compound, symmetry, method, result
Ti2InB2, P-6m2, GGA-PBE, density 5.91 g cm⁻³; decomposition energy (negative if stable) -35 meV per atom; cohesive energy (E_coh) 5.81 eV atom⁻¹; DOS at the Fermi level 0.29 per eV per atom
LiSi2N3, Cmc21, r²SCAN, density 3.00 g cm⁻³; decomposition energy (negative if stable) -108 meV per atom; cohesive energy (E_coh) 5.54 eV atom⁻¹
orthorhombic BaRh2B2, Fddd, r²SCAN, density 7.57 g cm⁻³; decomposition energy (negative if stable) 47 meV per atom; cohesive energy (E_coh) 5.59 eV atom⁻¹; DOS at the Fermi level 0.23 per eV per atom
orthorhombic ThNiSn, Pnma, r²SCAN, density 10.35 g cm⁻³; decomposition energy (negative if stable) 145 meV per atom; cohesive energy (E_coh) 5.21 eV atom⁻¹; DOS at the Fermi level 0.36 per eV per atom
tetragonal ScGa3P4, I-42m, r2SCAN+rVV10, density 3.63 g cm⁻³; decomposition energy (negative if stable) 221 meV per atom; cohesive energy (E_coh) 4.03 eV atom⁻¹
orthorhombic CaPd6Cd, Pmma, r²SCAN, density 9.97 g cm⁻³; decomposition energy (negative if stable) 45 meV per atom; cohesive energy (E_coh) 3.86 eV atom⁻¹; DOS at the Fermi level 0.89 per eV per atom
hexagonal ThCoP, P63/mmc, r²SCAN, density 9.90 g cm⁻³; decomposition energy (negative if stable) 53 meV per atom; cohesive energy (E_coh) 5.79 eV atom⁻¹; DOS at the Fermi level 0.73 per eV per atom
cubic Ba2BiMgO6, Fm-3m, r²SCAN, density 6.90 g cm⁻³; decomposition energy (negative if stable) 69 meV per atom; cohesive energy (E_coh) 4.69 eV atom⁻¹; DOS at the Fermi level 0.55 per eV per atom
orthorhombic V2Si2O9, Pmn21, r²SCAN, density 2.05 g cm⁻³; cohesive energy (E_coh) 6.08 eV atom⁻¹
orthorhombic SrNiSi, Pnma, r²SCAN, density 4.25 g cm⁻³; cohesive energy (E_coh) 4.19 eV atom⁻¹; DOS at the Fermi level 0.382 per eV per atom
BaCuSi, P63/mmc, GGA-PBE, density 5.00 g cm⁻³; decomposition energy (negative if stable) 38 meV per atom; cohesive energy (E_coh) 3.60 eV atom⁻¹; DOS at the Fermi level 0.73 per eV per atom
monoclinic TlInO2Cl2, P21/m, r2SCAN+rVV10, density 5.81 g cm⁻³; cohesive energy (E_coh) 3.52 eV atom⁻¹
trigonal RePt2Au2, P-3m1, r²SCAN, density 20.14 g cm⁻³; decomposition energy (negative if stable) 92 meV per atom; cohesive energy (E_coh) 5.16 eV atom⁻¹; DOS at the Fermi level 0.98 per eV per atom
cubic Li7BiO2, Fd-3m, r²SCAN, density 3.94 g cm⁻³; decomposition energy (negative if stable) 155 meV per atom; cohesive energy (E_coh) 3.19 eV atom⁻¹
tetragonal BaAuSn3, I4mm, GGA-PBE, density 7.80 g cm⁻³; decomposition energy (negative if stable) -30 meV per atom; cohesive energy (E_coh) 3.42 eV atom⁻¹; DOS at the Fermi level 0.30 per eV per atom
orthorhombic KAgCa2Cl6, Pmc21, r2SCAN+rVV10, density 2.81 g cm⁻³; decomposition energy (negative if stable) 31 meV per atom; cohesive energy (E_coh) 3.90 eV atom⁻¹